Simulation summary

Calculations on ordered Cd0.75Hg0.25Te (space group Pm-3m, No. 221) with HSE yield a formation energy of -0.30 eV/atom.
With PET-OMat-S (machine-learned potential), we obtain for Ru4IrCoSi2 (space group P-4m2, No. 115) a formation energy of -0.03 eV/atom.
Calculations on FeAu3F7 (space group Cmmm, No. 65) with GGA-PBEsol yield a formation energy of -0.98 eV/atom.
With SevenNet-0 (machine-learned potential), we obtain for Sc6Sn2S (space group P-3m1, No. 164) a formation energy of -0.81 eV/atom.
With GGA-PBEsol, we obtain for Ti3WCo2Ge3 (space group Amm2) a formation energy of -0.58 eV/atom.
Calculations on Ca2TeCl2 (space group P-3m1) with LDA yield a formation energy of -2.38 eV/atom.
Calculations on Sr2Ni3 (space group P-3m1, No. 164) with SevenNet-l3i5 (machine-learned potential) yield a formation energy of -0.12 eV/atom.
Calculations on HgSnAs (space group C2, No. 5) with SCAN (remark: doubtful: it includes the strain energy of another functional's geometry) yield a formation energy of 0.09 eV/atom.
With RPA@r2SCAN, we obtain for HfV2C2 (space group C2) a formation energy of -0.55 eV/atom.
With TM, we obtain for Zn3BeN2O (space group P4/mmm) (remark: doubtful: the cell isn't fully relaxed) a formation energy of -0.40 eV/atom.
With LDA, we obtain for La2Ir (space group R-3m, No. 166) (remark: doubtful: it includes the strain energy of another functional's geometry) a formation energy of -0.55 eV/atom.
Calculations on BiNS2Cl6 (space group Immm, No. 71) with r2SCAN+D4 (remark: doubtful: it includes the strain energy of another functional's geometry) yield a formation energy of -0.41 eV/atom.
With MS0, we obtain for ZrPdSi (space group Pnma, No. 62) a formation energy of -1.02 eV/atom.
With HSE06+D3(BJ), we obtain for VSn4S6Se4 (space group P3m1) a formation energy of -0.60 eV/atom.
With GGA-PBEsol, we obtain for Ta3Pt3Cu4 (space group P3m1, No. 156) a formation energy of 0.01 eV/atom.
With SevenNet-0 (machine-learned potential), we obtain for In2Ge2S7 (space group Fd-3m, No. 227) a formation energy of -0.22 eV/atom.
With RPA@PBEsol, we obtain for V2Ir (space group Fd-3m) (remark: doubtful: it includes the strain energy of another functional's geometry) a formation energy of -0.28 eV/atom.
With PET-MAD-S 1.6 (machine-learned potential), we obtain for InAlAsSb (space group P4/mmm) a formation energy of -0.03 eV/atom.
Calculations on YMn2PbSi (space group I4mm, No. 107) with GGA-PBEsol (remark: not the ground state) yield a formation energy of -0.24 eV/atom.
Calculations on ScIrRuB2 (space group I-4m2, No. 119) with MACE-MPA-0 (machine-learned potential) yield a formation energy of -0.59 eV/atom.
Calculations on TaMo4 (space group C2/m) with MACE-MPA-0 (machine-learned potential) yield a formation energy of -0.08 eV/atom.
Calculations on Co3Pt2Fe3 (space group R-3m, No. 166) with LDA (remark: doubtful: it includes the strain energy of another functional's geometry) yield a formation energy of 0.14 eV/atom.
Calculations on HfTa2SiC4 (space group P3m1, No. 156) with HSE yield a formation energy of -0.06 eV/atom.
With GGA-PBEsol, we obtain for OsSnPb (space group Ima2, No. 46) a formation energy of 0.36 eV/atom.
With LDA, we obtain for Ta2In2O2BrCl7 (space group P1) (remark: doubtful: it includes the strain energy of another functional's geometry) a formation energy of -1.92 eV/atom.
Calculations on Zn2CdO3 (space group Cmc21) with MS-B86bl (remark: doubtful: it includes the strain energy of another functional's geometry) yield a formation energy of -1.13 eV/atom.
With PET-MAD-S 1.6 (machine-learned potential), we obtain for SrAg2Pb2 (space group P4/nmm) a formation energy of -0.27 eV/atom.
With GGA-PBEsol, we obtain for ScLuZr6 (space group P-6m2) a formation energy of -0.01 eV/atom.
Calculations on Sc3YSe3S3 (space group R3, No. 146) with MS0 (remark: doubtful: it includes the strain energy of another functional's geometry) yield a formation energy of -2.01 eV/atom.
With rVV10, we obtain for C17H10N5O8Se4 (space group P-1, No. 2) a formation energy of -0.13 eV/atom.
Calculations on MgZr2Pt4Zn (space group R-3m, No. 166) with MS-PBEl (remark: doubtful: it includes the strain energy of another functional's geometry) yield a formation energy of -0.93 eV/atom.
Calculations on rhombohedral Lu6MoO12 (space group R-3) with r²SCAN yield a formation energy of -3.57 eV/atom.